[r2SCAN+rVV10] Be3 Hg1 Te4 in P-43m, #215: ΔEf = -0.33 eV per atom
[PBEsol+DMFT] TiIrCoSi in F-43m, (110) surface, 8.3 Å film (remark: not the ground state): calculated Eg = 0.00 eV
[GGA-PBEsol] Rh3Ga in Pmmn: ΔEf = -0.29 eV per atom
[HSE] neptunium mononitride in Fm-3m, #225, Ti_Np, 1 in every 16 substituted: net spin magnetisation per cell = 50.52 Bohr magnetons, largest local magnetic moment (spin contribution) = 2.882 Bohr magnetons